Simulation summary

- CdAsP (space group No. 5): HSE06 (remark: doubtful: it includes the strain energy of another functional's geometry) formation energy 0.2 eV per atom
- MnKAgTe₂ (space group No. 119): SevenNet-l3i5 (machine-learned potential) formation energy -0.5 eV per atom